DFT results

Crystal  Symmetry  Functional  Result
TaMo  Cmmm  r2SCAN  plasma energy ħω_p 7.91 eV; rms electron group velocity at E$_{F}$ 7.55 ×10⁵ m/s; ρλ 6.43 ×10⁻¹⁶ Ω m²; plasma frequency along the direction where it is lowest 7.58 eV; ħω_p (max) 8.29 eV; ρλ along the most favorable axis 5.78 ×10⁻¹⁶ Ω m²
CaTlIO$_{6}$  P-31c  r2SCAN  hole eff. mass (ab plane) 11 m_e; m$_{h}$* (∥ c) 7.1 m_e
Al$_{4}$Ag$_{11}$Mg$_{9}$  Cmmm  r2SCAN  n(Ag 4d) per atom summed over filled states 9.8; occupied Ag 4d band center relative to the Fermi level -5.61 eV; n(Al 3p) per atom summed over filled states 2.9; occupied Al 3p band center relative to the Fermi level -3.48 eV
PuNaCs$_{2}$Cl$_{6}$  I4/m  HSE06  calculated energy gap 3.72 eV
Sn$_{4}$InMg$_{3}$Sr$_{2}$  P-4m2  r2SCAN  n(In 5s) per atom summed over filled states 1.2; occupied In 5s band center relative to the Fermi level -6.22 eV; n(In 5p) per atom summed over filled states 2.2; occupied In 5p band center relative to the Fermi level -3.86 eV; n(Sn 5s) per atom summed over filled states 1.6; occupied Sn 5s band center relative to the Fermi level -7.51 eV
MnCaOS  P6$_{3}$mc  r2SCAN  hole eff. mass (ab plane) 7.2 m_e; m$_{h}$* (∥ c) 8.3 m_e
Th$_{6}$Sb$_{3}$AsP$_{2}$  C2/m  r2SCAN+rVV10  n(Th 6d) per atom summed over filled states 2.7; n(Th 5f) per atom summed over filled states 0.5; occupied Th 5f band center relative to the Fermi level -1.86 eV; n(Sb 5s) per atom summed over filled states 1.4; occupied Sb 5s band center relative to the Fermi level -9.43 eV; n(Sb 5p) per atom summed over filled states 3.6
InY$_{3}$  I4/mmm  r2SCAN  worst-axis resistivity scaling figure of merit ρ$_{0}$ × λ 66.5 ×10⁻¹⁶ Ω m²